First-principles data

Compound & Symmetry & Case & observed & Theory & Result \\
\hline
Sc$_3$In$_2$GaN$_6$ & Amm2, no. 38 & - & - & HSE06 & average volume per atom 11.5 Å³ per atom \\
Rb$_2$WOCl$_5$ & I4mm, no. 107 & - & - & r²SCAN & mean density of states in a window of roughly ±0.2 eV centred on E$_F$ 0.447 states/eV per atom \\
MgCdSi2SbP3 & P1 & - & - & PET-OMat-S (machine-learned potential) & G$_{VRH}$ 31.10 GPa; Young's modulus (Voigt–Reuss–Hill average) 80.05 GPa; highest Gamma-point phonon wavenumber of the calculated cell 452.6 cm⁻¹; mixing enthalpy with respect to I-4 MgCdSi$_2$P$_4$ and I-4 MgCdSi$_2$Sb$_4$ 27.77 meV atom⁻¹; Poisson's ratio (Hill) 0.287; aggregate compressional wave velocity V$_P$ 5.373 km/s \\
BaSr$_3$Pt$_4$Ni$_4$ & Pmm2, no. 25 & - & - & r²SCAN & formation enthalpy -0.47 eV atom⁻¹ \\
Fr$_2$RbH$_3$ & I4/mmm, no. 139 & - & - & PET-MAD-S 1.6 (machine-learned potential) & C$_{44}$ 7.73 GPa; Poisson's ratio (Hill) 0.261; aggregate compressional wave velocity V$_P$ 2.239 km/s; S-wave velocity of the polycrystalline material 1.274 km/s; Debye temperature from elastic constants 133.2 K \\
CsLaSeTe & R3m, no. 160 & - & - & PBEsol & calculated E$_g$ (direct) 2.015 eV \\
NaNbS$_2$ & P6$_3$/mmc, no. 194 & - & - & PET-OMAD-S (machine-learned potential) & C$_{44}$ 42.08 GPa; Poisson's ratio (Hill) 0.246; aggregate compressional wave velocity V$_P$ 5.733 km/s; S-wave velocity of the polycrystalline material 3.329 km/s; Debye temperature from elastic constants 423.3 K \\
Hg$_3$ZnS$_4$ & R3m, no. 160 & - & - & Stillinger-Weber (force field) & G$_{VRH}$ 26.66 GPa; Young's modulus (Voigt–Reuss–Hill average) 71.86 GPa; C$_{11}$ 118.2 GPa; C$_{12}$ 59.72 GPa; C$_{13}$ 57.45 GPa; C$_{33}$ 122.3 GPa \\
Cs$_2$KLa$_3$Te$_6$ & C2/m, no. 12 & - & - & r²SCAN & calculated E$_g$ (direct) 2.274 eV \\
SnMn$_2$S$_6$ & P-3m1, no. 164 & - & - & rVV10 & C$_{44}$ 10.25 GPa; maximum local spin moment 2.976 Bohr magnetons; Poisson's ratio (Hill) 0.252 \\
LaScN2 & R3m & - & - & HSE06 & calculated E$_g$ (direct) 0.793 eV \\
Zr3GaN & Cmcm & - & - & r²SCAN & formation enthalpy -1.20 eV atom⁻¹ \\
SrHfO3 & Cmcm & -1% biaxial strain in the (001) plane & unstrained SrHfO3 (cubic perovskite, Pm-3m): band gap 6.1 eV & HSE06 & calculated bandgap 5.54 eV \\
Hf$_2$Ge & I4/mcm, no. 140 & - & - & HISS & lowest q = 0 optical phonon frequency ν$_{opt}$ (minus sign if imaginary) 80.47 cm⁻¹ \\
Pt2PdZn4 & I4/mmm & - & - & PBEsol & mean density of states in a window of roughly ±0.2 eV centred on E$_F$ 0.259 states/eV per atom \\
NiAg$_2$Si & I4/mmm, no. 139 & - & - & BLYP & formation enthalpy 0.30 eV atom⁻¹ \\